First-principles data

Formula & System & Functional & Remark & Result \\
\hline
near-interface O_i at the GaN(0001)/Al2O3 interface & 2.9 Å into the amorphous Al2O3 from interface 2, the N face, (000-1), of GaN against Al2O3, bonded to 2 Al + 1 O at charge 0, bonded to 4 Al at charge -2, Fermi level at the VBM of GaN, against O2 molecules & DFT-HSE06 & one site in one model; not checked against measurements & formation energy (q = 0) 1.00 eV \\
HCO on the (10-15) surface of ruthenium precovered with 8.9 oxygen atoms per nm² & A = 1.35 nm² & rev-vdW-DF2 & this method missed its lab check on clean surfaces; the layer rearranges into a higher form than its reference, and a lower one may exist; the search may have missed a lower arrangement of the layer & formation energy referenced to gas-phase CH4, H2O and H2 1.56 eV; change in adsorption energy relative to the clean surface (positive = weaker binding) 0.92 eV \\
oxygen vacancy (V_O) close to the interface of indium-terminated InP(001) with Al2O3 & 1.1 Å into the amorphous Al2O3 from interface 1, the upper cation-terminated (001) face of InP against Al2O3, at a site bonded to 2 Al + 1 In, Fermi level at the VBM of InP, against O2 molecules & DFT-r2SCAN & one site in one model; a lower structure may be missing; not checked against measurements & formation energy (q = +2) 3.07 eV \\
HfHCpCl adsorbed on Hf/N-terminated HfN(100) & - & RPBE//rev-vdW-DF2 & the same calculation in rev-vdW-DF2 missed its lab check & E_form using solid Hf and CH4, HCl and H2 gases as references 2.97 eV \\
substitutional F on the O site in amorphous In-Zn-O (In:Zn = 1:3) & averaged over sites, Fermi level at EC, chemical potentials from ½F2 and ½O2 & HSE06 (relaxed in HSE06) & a learned potential made the glass; not checked against measurements; some sites trap no further electrons & defect formation energy, q = +1 -1.19 eV \\
CHC adsorbed on the Rh(100) surface & - & RPBE//rev-vdW-DF2 & the same calculation in rev-vdW-DF2 missed its lab check & ΔE_form (ref. CH4(g) and H2(g)) 2.51 eV \\
Si-terminated HfSi(210) slab with CH2CHCHC adsorbed (bulk axes b < c < a) & - & optB88-vdW//rev-vdW-DF2 & the same calculation in rev-vdW-DF2 missed its lab check & ΔE_form (ref. CH4(g) and H2(g)) 3.80 eV \\
Ga interstitial near the amorphous HfO2/amorphous InGaZn4O7 interface & 4.0 Å into the amorphous InGaZn4O7 from interface 2, bonded to 5 O at charge +3, Fermi level at the VBM of amorphous InGaZn4O7, against α-Ga & HISS & one site in one model; includes a wider rearrangement of the stack; not converged with the cell's size; a hybrid's energy for a metal is a doubtful reference; not checked against measurements & formation energy (q = +3) -10.45 eV \\
interstitial H near the interface of Al2O3 on As-terminated GaAs(001) & 3.5 Å into the amorphous Al2O3 from interface 2, the lower As-terminated (001) face of GaAs against Al2O3, bonded to 1 O at charge +1, bonded to 1 Al at charge -1, Fermi level at the VBM of GaAs, against H2 molecules & DFT-HSE06 & one site in one model; its depth differs with its charge; not checked against measurements & formation energy (q = -1) 1.24 eV \\
Cl_i in a-In-Ga-Zn-O (In:Ga:Zn = 1:1:2) & at a site hosting a chloride anion at q = -1, Cl coordinated to two Zn (2.34 Å, 2.38 Å), EF = EC, ½Cl2 reference & DD-PBE0 & a learned potential made the glass; not checked against measurements; one site in one model & defect formation energy, q = -1 -2.12 eV \\
CHOH adsorbate on a Si/Ti-terminated (131) slab of C54-type TiSi2 (bulk axes a < b < c) & - & optB88-vdW//rev-vdW-DF2 & the same calculation in rev-vdW-DF2 missed its lab check & formation energy referenced to gas-phase CH4, H2O and H2 0.92 eV \\
SiHI2 adsorbed on Si-terminated Mo3Si(110) precovered with 8.9 Cl per nm² & A = 1.35 nm² & RPBE//rev-vdW-DF2 & the same calculation in rev-vdW-DF2 missed its lab check on clean surfaces; the surface itself rearranges & formation energy referenced to gas-phase HI, SiH4 and H2 0.42 eV \\
NiCl on the Ni/Si-terminated NiSi(111) surface at an initial Si adatom coverage of 2.6 nm⁻² & A = 1.16 nm² & optB88-vdW//rev-vdW-DF2 & the same calculation in rev-vdW-DF2 missed its lab check on clean surfaces & formation energy w.r.t. Ni(s) + HCl(g) + H2(g) -1.57 eV; change in adsorption energy relative to the clean surface (positive = weaker binding) 0.34 eV \\
SiHCl2 adsorbed on Si-terminated NiSi2(111) precovered with 8.7 Cl per nm² & A = 1.15 nm² & rev-vdW-DF2 & this method missed its lab check on clean surfaces; the surface itself rearranges; an adsorbed state may be short-lived & formation energy referenced to gas-phase HCl, SiH4 and H2 -0.86 eV; change in adsorption energy relative to the clean surface (positive = weaker binding) 1.57 eV \\
Pt(CO)* on Si-terminated PtSi(011) (b < a < c) at a preadsorbed Si coverage of 15.8 nm⁻² & A = 1.58 nm² & optB88-vdW//rev-vdW-DF2 & the same calculation in rev-vdW-DF2 missed its lab check on clean surfaces; the surface itself rearranges; the search may have missed a lower arrangement of the layer & E_form using solid Pt and CH4, H2O and H2 gases as references 0.20 eV; change in adsorption energy relative to the clean surface (positive = weaker binding) -0.92 eV \\
interstitial O near the interface of Al2SiO5 on GaN(0001) & 0.0 Å into the amorphous Al2SiO5 from interface 2, the N face, (000-1), of GaN against Al2SiO5, bonded to 1 Al + 3 Ga at charge +2, bonded to 1 Ga + 2 Si at charge -2, Fermi level at the VBM of GaN, against O2 molecules & HISS & one site in one model; its depth differs with its charge; not checked against measurements & formation energy (q = +1) -1.10 eV \\
HCOO on Cp-precovered Ir(111) (1.9 Cp/nm²) & A = 1.61 nm² & optB88-vdW//rev-vdW-DF2 & the same calculation in rev-vdW-DF2 missed its lab check on clean surfaces; the layer has a lower arrangement that the search missed & formation energy referenced to gas-phase H2O, CH4 and H2 1.01 eV \\
substitutional Cl on the O site in amorphous Ga-Zn-O (Ga:Zn = 5:1) & at an O site with original Ga–O bond lengths of 1.85, 1.85 and 1.89 Å, EF at the CBM, referenced to ½Cl2 and ½O2 & HSE06 (relaxed in HSE06) & a learned potential made the glass; not checked against measurements; one site in one model; a lower form of another sort isn't counted & defect formation energy, q = +1 3.86 eV \\
interstitial oxygen in amorphous indium zinc oxide (In:Zn = 1:2) & at a site where it rests at charge 0 as a peroxide ion, with O bonded to Zn at 1.97 Å, Zn at 2.08 Å, and O bonded to In at 2.13 Å, In at 2.23 Å, Zn at 2.42 Å, Fermi level at the conduction band minimum, against ½O2 & DD-PBE0 & a learned potential made the glass; not checked against measurements, and a related check on crystals missed; one site in one model; includes a lasting rearrangement of the glass & defect formation energy, q = -2 -0.60 eV \\
O vacancy near the interface of HfO2/SiO2 on Si(001) (model 2) & 2.8 Å into the amorphous SiO2 from interface 3, the second interface of SiO2 with HfO2, at a site bonded to 2 Si, Fermi level at the VBM of Si, against O2 molecules & DFT-HSE06 & one site in one model; not converged with the cell's size; not checked against measurements & formation energy (q = +2) 6.80 eV \\
substitutional Cl on the O site in amorphous In-Ga-O (In:Ga = 1:5) & at an O site with original Ga–O bond lengths of 1.87, 1.91 and 1.92 Å, EF at the CBM, referenced to ½Cl2 and ½O2 & DFT-HSE06 & a learned potential made the glass; not checked against measurements; one site in one model; includes a lasting rearrangement of the glass & defect formation energy, q = +1 2.14 eV \\
O_i in a-In-Ga-Zn-O (In:Ga:Zn = 1:2:1) & at a site where it rests at charge 0 as a peroxide ion, with O bonded to Ga at 1.93 Å, Zn at 1.99 Å, and O bonded to Ga at 1.84 Å, Fermi level at the conduction band minimum, against ½O2 & DFT-HSE06 & a learned potential made the glass; not checked against measurements, and a related check on crystals missed; a single hole may be bound too weakly; one site in one model & defect formation energy, q = -1 0.02 eV \\
Ni(CH3CH(CH2)CH3)(tmeda)Cl adsorbed on Al-terminated NiAl(100) & tmeda: tetramethylethylenediamine & r2SCAN+rVV10//rev-vdW-DF2 & the same calculation in rev-vdW-DF2 missed its lab check; some starts fell apart, so it may be short-lived & formation energy referenced to solid Ni and gas-phase CH4, NH3, HCl and H2 7.19 eV \\
vacant Ga site near the interface of pseudomorphic Al0.5Ga0.5N on GaN(0001) & 3.6 Å from interface 1 on the GaN side, GaN (0001) (Ga face) meets Al0.5Ga0.5N, 4 N bonded site, EF − E_VBM(GaN) = 0, elemental reference α-Ga & HISS & one site in one model; a hybrid's energy for a metal is a doubtful reference; not checked against measurements & formation energy (q = 0) 7.96 eV; formation energy (q = -1) 9.77 eV; formation energy (q = -2) 12.04 eV; formation energy (q = -3) 14.74 eV \\
cyclo[C(CC)CHCHCHCH] adsorbed on Mo(110) precovered with 10.7 O per nm² & A = 1.12 nm² & r2SCAN+rVV10//rev-vdW-DF2 & the same calculation in rev-vdW-DF2 missed its lab check on clean surfaces; the layer rearranges into a higher form than its reference, and a lower one may exist; the layer has a lower arrangement that the search missed & ΔE_form (ref. CH4(g) and H2(g)) 9.10 eV; change in adsorption energy relative to the clean surface (positive = weaker binding) 2.53 eV \\
Zn_Al point defect close to the interface of amorphous Al2O3 on amorphous InGaZnO4 & 0.0 Å into the amorphous InGaZnO4 from interface 1, at a site bonded to 5 O, Fermi level at the VBM of amorphous InGaZnO4, against hcp Zn and fcc Al & HISS & one site in one model; a hybrid's energy for a metal is a doubtful reference; not checked against measurements & formation energy (q = +1) 3.98 eV; formation energy (q = 0) 6.47 eV; formation energy (q = -1) 8.20 eV \\
H-occupied O vacancy in amorphous Sn-Zn oxide with Sn:Zn = 1:2 & averaged over sites, Fermi level at EC, chemical potentials from ½O2 and ½H2 & HISS & a learned potential made the glass; not checked against measurements; some of its traps are shallow in r2SCAN, and may ionise in a larger cell & defect formation energy, q = -1 4.21 eV \\
adsorbed C atom on the Al-terminated RuAl(100) surface precovered with 11.2 CO/nm² & A = 1.07 nm² & optB88-vdW//rev-vdW-DF2 & the same calculation in rev-vdW-DF2 missed its lab check on clean surfaces; an adsorbed state may be short-lived & ΔE_form (ref. CH4(g) and H2(g)) 3.21 eV; change in adsorption energy relative to the clean surface (positive = weaker binding) 0.74 eV \\
SiBrI2 adsorbate on a Sc/Si-terminated ScSi(010) slab (bulk axes c < a < b) & - & optB88-vdW//rev-vdW-DF2 & the same calculation in rev-vdW-DF2 missed its lab check; some starts fell apart, so it may be short-lived & E_form using HBr, SiH4, HI and H2 gases as references -5.22 eV \\
CH3C(CH3)N on θ-CuAl2(101), Al/Cu termination & - & r2SCAN+rVV10//rev-vdW-DF2 & the same calculation in rev-vdW-DF2 missed its lab check & formation energy referenced to gas-phase CH4, NH3 and H2 2.08 eV \\
Ti(cyclo[CCHCHCHCHCH])(C6H6) adsorbed on Si/Ti-terminated Ti5Si3(0001) & - & optB88-vdW//rev-vdW-DF2 & the same calculation in rev-vdW-DF2 missed its lab check; the program warned about an electronic state & formation energy w.r.t. Ti(s) + CH4(g) + H2(g) 8.90 eV \\
substitutional F on the O site in amorphous Ga-Zn-O (Ga:Zn = 2:1) & on a threefold O site with Ga (1.82, 1.95 Å) and Zn (1.98 Å) neighbors in the defect-free host, Fermi energy at the conduction band edge, with respect to ½F2 and ½O2 & DFT-HSE06 & a learned potential made the glass; not checked against measurements; one site in one model; includes a lasting rearrangement of the glass & defect formation energy, q = -1 0.17 eV \\